We ran r2SCAN meta-GGA on In4Pt3La2 (Pnma) and found that its formation energy from the elements is -1.0 eV atom⁻¹.
We ran r2SCAN meta-GGA on Tl2ThF6 (P-62m) and found that its formation energy from the elements is -3.4 eV atom⁻¹.
We ran r2SCAN meta-GGA on RuLa3Ba (C2/m) and found that its formation energy from the elements is -0.1 eV atom⁻¹.
When Sr2Cu4InSn3 (P-4m2) is calculated with r2SCAN meta-GGA, the formation energy from the elements is -0.3 eV atom⁻¹.
When CrHfB4 (Pbam) is calculated with r2SCAN meta-GGA, the formation energy from the elements is -0.7 eV atom⁻¹.
We ran r2SCAN meta-GGA on Au2RhMg6 (P-3m1) and found that its formation energy from the elements is -0.4 eV atom⁻¹.
We ran r2SCAN+rVV10 on C16H10BrNO4 (P-1) and found that its formation energy from the elements is -0.1 eV atom⁻¹.
We ran r2SCAN meta-GGA on full-Heusler MnCo2Sb and found that its formation energy from the elements is -0.2 eV atom⁻¹.
We ran r2SCAN meta-GGA on Sn3AlCu4La2 (P-4m2) and found that its formation energy from the elements is -0.5 eV atom⁻¹.
We ran r2SCAN meta-GGA on Mn3Nb2Si (P63/mmc) and found that its formation energy from the elements is -0.3 eV atom⁻¹.
We ran r2SCAN+rVV10 on ZnKAsCl6 (P312) and found that its formation energy from the elements is -1.3 eV atom⁻¹.
When ZnAg2Ba4 (I4/mmm) is calculated with r2SCAN meta-GGA, the formation energy from the elements is -0.2 eV atom⁻¹.
When C17H9Cl2NO3Pb (P-1) is calculated with r2SCAN+rVV10, the formation energy from the elements is -0.2 eV atom⁻¹.
When WMoTeSeS2 (P3m1) is calculated with r2SCAN+rVV10, the formation energy from the elements is -0.6 eV atom⁻¹.
When Ni5V3Sb5 (C2) is calculated with r2SCAN meta-GGA, the formation energy from the elements is -0.3 eV atom⁻¹.
We ran r2SCAN meta-GGA on PtRu5Ta6 (Immm) and found that its formation energy from the elements is -0.4 eV atom⁻¹.
When indium selenide bromide (C2/m) is calculated with r2SCAN+rVV10, the formation energy from the elements is -0.8 eV atom⁻¹.
We ran r2SCAN meta-GGA on MgBiCaO4 (Imma) and found that its formation energy from the elements is -2.1 eV atom⁻¹.
When Ga4Ir3RuY2 (P-4m2) is calculated with r2SCAN meta-GGA, the formation energy from the elements is -0.7 eV atom⁻¹.
When GaRuCoHf (F-43m) is calculated with r2SCAN meta-GGA, the formation energy from the elements is -0.5 eV atom⁻¹.
When Tl2CuAuCl6 (I4/mmm) is calculated with r2SCAN+rVV10, the formation energy from the elements is -0.9 eV atom⁻¹.
When Cu2Rh7Sr3 (R-3m) is calculated with r2SCAN meta-GGA, the formation energy from the elements is -0.2 eV atom⁻¹.
When PbMn3P3O12 (Imma) is calculated with r2SCAN+U, the formation energy from the elements is -2.4 eV atom⁻¹.
We ran r2SCAN meta-GGA on RbClF4 (I4/mcm) and found that its formation energy from the elements is -1.5 eV atom⁻¹.